DFT results

r²SCAN gives crystalline W3Cd on Al2O3 (remark: a learned potential made the glass; this method failed its lab check) an effective gate work function φ_m,eff of 4.222 eV. r²SCAN gives crystalline Ni3Pt on amorphous Al2O3 (remark: a learned potential made the glass; this method failed its lab check) an effective gate work function φ_m,eff of 4.811 eV. r²SCAN predicts that crystalline Ti3NbN4 on amorphous Al2O3 with 4.5 O/nm² between them (remark: a learned potential made the glass; this method failed its lab check) has an effective gate work function φ_m,eff of 5.338 eV. r²SCAN predicts that Ti3In on HfO2 (remark: a learned potential made the glass; this method failed a lab check: effective work function on HfO₂) has an effective gate work function φ_m,eff of 3.659 eV. r²SCAN gives largely disordered Mo3Ca on HfSiO4, interfacial oxygen 4.5 nm⁻² (remark: a learned potential made the glass; this method failed its lab check) an effective gate work function φ_m,eff of 3.664 eV. r²SCAN gives MoTl on ZrO2 (remark: a learned potential made the glass; this method failed a lab check: effective work function on HfO₂) an effective gate work function φ_m,eff of 4.021 eV. r²SCAN predicts that crystalline Mo3HfN4 on ZrO2, interfacial oxygen 7 nm⁻² (remark: a learned potential made the glass; this method failed its lab check) has an effective gate work function φ_m,eff of 3.797 eV. r²SCAN predicts that crystalline Pt3Hf on amorphous HfO2 with 7 O/nm² between them (remark: a learned potential made the glass; this method failed its lab check) has an effective gate work function φ_m,eff of 5.313 eV. r²SCAN predicts that HfPb on Al2O3 (remark: a learned potential made the glass; this method failed a lab check: effective work function on HfO₂) has an effective gate work function φ_m,eff of 4.114 eV. r²SCAN gives crystalline HfV on amorphous HfO2 with 7 O/nm² between them (remark: a learned potential made the glass; this method failed its lab check) an effective gate work function φ_m,eff of 3.514 eV. r²SCAN gives Re3Ir on SiO2 (remark: a learned potential made the glass) an effective gate work function φ_m,eff of 4.479 eV, a work function of the metal surface exposed by separating the interface of 4.674 eV and a work of separation W_sep without relaxation of 1.189 J/m2. r²SCAN gives crystalline NbVC2 on Al2O3, interfacial oxygen 7 nm⁻² (remark: a learned potential made the glass; this method failed its lab check) an effective gate work function φ_m,eff of 4.889 eV. r²SCAN predicts that crystalline AlTa on amorphous ZrO2 with 2 O/nm² between them (remark: a learned potential made the glass; this method failed its lab check) has an effective gate work function φ_m,eff of 3.816 eV. r²SCAN gives Mo3La on Al2O3 (remark: a learned potential made the glass; this method failed a lab check: effective work function on HfO₂) an effective gate work function φ_m,eff of 3.354 eV. r²SCAN predicts that largely disordered Ba3Al on ZrO2, interfacial oxygen 2 nm⁻² (remark: a learned potential made the glass; this method failed its lab check) has an effective gate work function φ_m,eff of 3.369 eV. r²SCAN predicts that crystalline Nb3MoC4 on HfO2, interfacial oxygen 2 nm⁻² (remark: a learned potential made the glass; this method failed its lab check) has an effective gate work function φ_m,eff of 4.995 eV. r²SCAN gives Pt3Zn on SiO2 (remark: a learned potential made the glass) an effective gate work function φ_m,eff of 4.696 eV, a work function of the metal surface exposed by separating the interface of 4.996 eV and a work of separation W_sep without relaxation of 0.401 J/m2. r²SCAN predicts that Nb3Ti on amorphous HfO2 (remark: a learned potential made the glass; this method failed a lab check: effective work function on HfO₂) has an effective gate work function φ_m,eff of 3.767 eV. r²SCAN predicts that crystalline Sc3Lu on amorphous HfO2 with 7 O/nm² between them (remark: a learned potential made the glass; this method failed its lab check) has an effective gate work function φ_m,eff of 3.301 eV. r²SCAN predicts that crystalline Ti3AlN4 on ZrO2, interfacial oxygen 7 nm⁻² (remark: a learned potential made the glass; this method failed its lab check) has an effective gate work function φ_m,eff of 4.930 eV. r²SCAN gives AlCu on ZrO2 (remark: a learned potential made the glass; this method failed a lab check: effective work function on HfO₂) an effective gate work function φ_m,eff of 3.696 eV. r²SCAN gives Hf3Mo on Al2O3 (remark: a learned potential made the glass; this method failed a lab check: effective work function on HfO₂) an effective gate work function φ_m,eff of 3.689 eV. r²SCAN predicts that IrRu on Al2O3 (remark: a learned potential made the glass; this method failed a lab check: effective work function on HfO₂) has an effective gate work function φ_m,eff of 4.536 eV. r²SCAN gives Pt3Pb on HfO2 (remark: a learned potential made the glass; this method failed a lab check: effective work function on HfO₂) an effective gate work function φ_m,eff of 4.614 eV. r²SCAN gives crystalline MoTi on Al2O3 (remark: a learned potential made the glass; this method failed its lab check) an effective gate work function φ_m,eff of 4.110 eV. r²SCAN gives largely disordered LuY on HfO2 (remark: a learned potential made the glass; this method failed its lab check) an effective gate work function φ_m,eff of 3.375 eV. r²SCAN predicts that largely disordered CdNb on HfO2, interfacial oxygen 7 nm⁻² (remark: a learned potential made the glass; this method failed its lab check) has an effective gate work function φ_m,eff of 4.165 eV. r²SCAN predicts that crystalline Tc on HfO2, interfacial oxygen 7 nm⁻² (remark: a learned potential made the glass; this method failed its lab check) has an effective gate work function φ_m,eff of 4.879 eV. r²SCAN gives largely disordered Ca3Ni on HfO2, interfacial oxygen 4.5 nm⁻² (remark: a learned potential made the glass; this method failed its lab check) an effective gate work function φ_m,eff of 3.284 eV. r²SCAN gives crystalline Ta3Nb on ZrO2, interfacial oxygen 7 nm⁻² (remark: a learned potential made the glass; this method failed its lab check) an effective gate work function φ_m,eff of 3.734 eV. r²SCAN predicts that crystalline Nb3MoN4 on ZrO2 (remark: a learned potential made the glass; this method failed its lab check) has an effective gate work function φ_m,eff of 3.671 eV. r²SCAN predicts that crystalline W3MoN4 on HfO2, interfacial oxygen 7 nm⁻² (remark: a learned potential made the glass; this method failed its lab check) has an effective gate work function φ_m,eff of 5.306 eV.